Simulation summary

BaSe2S [#113], -1% uniaxial strain along [100]
functional: DFT-r2SCAN
calculated direct gap E_g,dir: 1.325 eV

AuAlSSe [#6]
functional: r2SCAN+D3(BJ)
frequency of the lowest Γ-point optical mode (negative values denote imaginary frequencies): 48.94 1/cm